Computed values

- HCHO adsorbed on α-cristobalite SiO2(101) with 4.9 single silanols per nm², coverage 0.61 per nm², intact: r²SCAN+rVV10 (remark: at best metastable, as a reacted form is lower in r2SCAN+rVV10) slab deformation energy 0.23 eV, E(adsorbate in adsorbed geometry) − E(relaxed free adsorbate) 0.01 eV, interaction energy between the distorted adsorbate and distorted surface -0.82 eV, ΔEc,nl on adsorption (nonlocal dispersion term) -0.11 eV, change in zero-point energy upon adsorption 0.08 eV, highest adsorbate harmonic frequency 3034 cm-1